DFT results

Calculations on BaAgIn4 (Cmcm, #63) with DFT (r2SCAN) yield a bulk elastic modulus of 44 GPa.
Calculations on Ta3W13 (Amm2, #38) with DFT (r2SCAN) yield a bulk elastic modulus of 299 GPa.